compound; space group; system; theory; remark; result
tetragonal Mg5Ag4Cu; No. 123; (1 0 1)-oriented surface, 12.6 Å slab; r²SCAN; -; workfunction 3.72 eV
rhombohedral rubidium hexafluorobromate; No. 166; -; HSE; -; formation energy from the elements -1.45 eV/atom
orthorhombic Ag2HgSnSe4; No. 31; vanadium atom occupying a Sn lattice site, 1 in every 4 substituted; MACE-MPA-0 (machine-learned potential); -; substitution energy E_sub -0.50 eV
hexagonal La3CrAl3Ge2; No. 189; (10-10)-oriented surface, 12.4 Å slab; GGA-PBEsol; -; surface energy 1.21 J m⁻²
tetragonal MoPt3Cu2; No. 123; -; r²SCAN; -; "lattice constant a 2.774 Å; unit-cell edge length c 10.96 Å; theoretical density 15.92 g/cm³; mean nearest-neighbor separation 2.660 Å; average distance between Mo and its 12 nearest neighbours 2.751 Å"
tetragonal YNb2Fe2; No. 139; V_Fe^{×} center, 25-site supercell, all Δμ = 0 relative to the elemental phases; PET-OMat-S (machine-learned potential); -; ΔEf 2.00 eV
tetragonal MgPt5Al2; No. 139; (1 0 0)-oriented surface, 4.0 Å slab; HSE12; -; theoretical electronic band gap 0.00 eV
monoclinic MnTiVS4; No. 8; (0 1 0)-oriented surface, 6.5 Å slab; PBEsol+DMFT; -; "largest screened d-shell local moment in the paramagnetic phase 3.491 μ_B; max. instantaneous d moment 3.675 μ_B"
Sr3PdCu; -; slab cut parallel to the (010) plane, thickness ≈ 8 Å, indices referred to the ordered cell; HSE; -; theoretical electronic band gap 0.00 eV
rhombohedral Hf3Zr2Nb2N7; No. 160; Sn_Hf center (site 2 of 3), 11.1% Sn substitution; r²SCAN; doubtful: the cells may differ in a second way, such as a distortion that only some of them made, so their differences needn't come from the stated change; electronic density of states near the Fermi level (within about 0.4 eV) 0.314 states/eV per atom
CaGa3Al; I4mm; -; GGA-PBEsol; -; volume 20.3 Å3/atom
orthorhombic Sc3InBi2O4; No. 38; -; GGA-PBEsol; -; "speed of sound (shear waves, polycrystal) 1.995 km s⁻¹; elastic-constant Debye temperature TD 256.5 K"
tetragonal Ta2AuAl; No. 99; -; r²SCAN+SOC; -; "electronic density of states near the Fermi level (within about 0.2 eV) 0.493 states/eV per atom; Fermi-surface average of vF 4.007 10⁵ m/s"
hexagonal Ir3Rh; No. 194; (0001)-oriented surface, 6.6 Å slab; WC; doubtful: it includes the strain energy of another functional's geometry; surface energy 2.62 J m⁻²
orthorhombic Zr2Br5Cl; No. 38; V_Zr^{×} center, 32-atom host supercell; r²SCAN+D3(BJ); -; "average nearest-neighbor outward relaxation at the defect site -0.061 Å; maximum change in position of a host atom 0.447 Å"
rhombohedral ScPt2Zn2Ga2; No. 166; (0001)-oriented surface, 13.8 Å slab; r²SCAN-L; -; electronic density of states near the Fermi level (within about 0.2 eV) 0.498 states/eV per atom